Task: estimate the r2SCAN+rVV10 result for AlClSe (Pnma).
Answer: density 3.04 g/cm³ and cohesive energy 3.96 eV/atom
When AlClSe (monoclinic, P21/m) is measured, the density is 2.43 g/cm³.

Task: estimate the r2SCAN+rVV10 result for C$_{3}$F$_{2}$Hf$_{4}$ (P-3m1).
Answer: computed band gap 0.00 eV

Q: What does DFT (r2SCAN) give for CaCsO$_{4}$Ta (P4/nmm)?
A: The volume is 16.0 Å³ per atom.

Task: estimate the r2SCAN+rVV10 result for LiN$_{4}$PSiZn (Pc).
Answer: volume 9.7 Å³ per atom

Task: estimate the DFT (r2SCAN) result for CaLaNiN (Cmcm).
Answer: net moment 0.00 μB per atom

Task: estimate the DFT (r2SCAN) result for CdZn(SCN)4 (P1).
Answer: energy of formation 0.05 eV per atom

Task: estimate the DFT (r2SCAN) result for ReSi$_{4}$Ti (Cmmm).
Answer: energy of formation -0.41 eV per atom

Task: estimate the DFT (r2SCAN) result for Pt$_{2}$Ta (Cmcm).
Answer: energy of formation -0.82 eV per atom

Task: estimate the r2SCAN, initial state alone result for ClHIn$_{2}$Se$_{3}$ (Cm) (element: Se).
Answer: mean initial-state estimate of the Se 3d5/2 binding energy 52.76 eV and range of the initial-state estimates of Se 3d5/2 over the sites 1.50 eV

Task: estimate the DFT (r2SCAN) result for GaRh$_{2}$Ti (Fm-3m).
Answer: energy of formation -0.92 eV per atom

Task: estimate the hybrid DFT (HSE06) result for Ba2LuSbS2 (I4/mmm).
Answer: computed band gap 0.49 eV

Task: estimate the G0W0@r2SCAN (with r2SCAN's spin-orbit coupling added) result for CaCl$_{4}$Hg (P4/nbm).
Answer: computed least direct gap by G0W0 with spin-orbit coupling 5.02 eV and computed excess of the least direct gap over the band gap by G0W0 with spin-orbit coupling 0.06 eV

Task: estimate the DFT (PBEsol) result for D024 Pt$_{3}$Ti.
Answer: mean linear thermal expansion at 300 K in the full quasi-harmonic approximation by PBEsol 9.1 10⁻⁶/K, share of the other modes' expansion at 300 K that stiffening modes cancel, by PBEsol 0.0 % and mismatch with 8 × 10⁻⁶/K of the mean linear thermal expansion from 300 to 1000 K by PBEsol 0.8 10⁻⁶/K

Q: What does DFT (r2SCAN) give for Al3BC (P63/mmc)?
A: The computed band gap is 0.70 eV.

Q: What does DFT (r2SCAN) give for Ta4Ni2H3 (P-4m2)?
A: The density is 13.87 g/cm³, the energy above competing phases is 86 meV/atom, the cohesive energy is 5.52 eV/atom and the states at Fermi level is 0.32 per eV per atom.

Task: estimate the DFT (r2SCAN) result for Au$_{4}$Hg$_{2}$Tl (R-3m).
Answer: bulk modulus 59 GPa, shear modulus 7 GPa and Young's modulus 20 GPa